First-principles data

At the HSE06 level, Co₃AuAl₄ (P3m1, trigonal) (remark: doubtful: it includes the strain energy of another functional's geometry) shows an E_form of -0.09 eV per atom. According to HSE06, thortveitite-type Mg2As2O7 (C2/m) (remark: doubtful: it includes the strain energy of another functional's geometry) has an E_form of -1.97 eV per atom. At the HSE06 level, TaPt2Al2Ge (I4/mmm) shows an E_form of -0.63 eV per atom. According to HSE06, Ca2MgO3 (Immm) has an E_form of -2.84 eV per atom. At the r2SCAN level, CaNiO₂ (P4/mmm, tetragonal) shows an E_form of -2.11 eV per atom. According to SCAN, Mg4Ag3Ge (R-3m) (remark: doubtful: it includes the strain energy of another functional's geometry) has an E_form of -0.24 eV per atom. At the PET-OMat-S (machine-learned potential) level, CoCuSn₂ (P3̄m1, trigonal) shows an E_form of -0.03 eV per atom. At the TM level, Ni₃CuInBi (P3m1, trigonal) (remark: doubtful: it includes the strain energy of another functional's geometry) shows an E_form of 0.03 eV per atom. At the LDA level, HfAuCuIn (F4̄3m, cubic) shows an E_form of -0.31 eV per atom. According to optB88-vdW, Ba₂InP₂ (Cmc2₁, orthorhombic) (remark: doubtful: it includes the strain energy of another functional's geometry) has an E_form of -0.94 eV per atom. According to PBEsol, Sr₃CdPtO₆ (R3̄c, rhombohedral) has an E_form of -2.07 eV per atom. At the r²SCAN+rVV10 level, ZrPd₈ (I4/mmm, tetragonal) shows an E_form of -0.45 eV per atom.